DFT results

We ran PET-OMat-S (machine-learned potential) on TiCrMo in Imma, #74 and found that its heat of formation is -0.02 eV atom⁻¹.

When SrPtAs in P6̄m2, #187 is calculated with MACE-MPA-0 (machine-learned potential), the heat of formation is -1.03 eV atom⁻¹.

We ran PET-OMat-S+D3(BJ) (machine-learned potential) on Lu₂BrClI₄ in Pm, #6 and found that its heat of formation is -1.86 eV atom⁻¹.

When ordered CdSe₀.₇₅Te₀.₂₅ in R3m, #160 is calculated with DFT-HSE06, the heat of formation is -0.71 eV atom⁻¹.

We ran vdW-DF-cx on BaCaGa in P4/nmm, #129 (remark: doubtful: it includes the strain energy of another functional's geometry) and found that its heat of formation is -0.32 eV atom⁻¹.

When Hf₄WCr in P4/mmm, #123 is calculated with DFT-HSE06, the heat of formation is 0.22 eV atom⁻¹.

When SnGe5Si2 in I-4 is calculated with DFT-r2SCAN, the heat of formation is 0.03 eV atom⁻¹.

We ran DFT-HSE06 on Au2HgSnSeTe3 in Cm and found that its heat of formation is -0.18 eV atom⁻¹.

When BaIr₂Si₂ in I4/mmm, #139 is calculated with DFT (LDA) (remark: doubtful: it includes the strain energy of another functional's geometry), the heat of formation is -0.83 eV atom⁻¹.

When CdHg₂SeTe₂ in I4̄m2, #119 is calculated with DFT-HSE06, the heat of formation is -0.39 eV atom⁻¹.

When TiWGe in I4mm is calculated with DFT-r2SCAN, the heat of formation is -0.21 eV atom⁻¹.

We ran GAM on Rb2TiCl4Br2 in I4/mmm and found that its heat of formation is -1.63 eV atom⁻¹.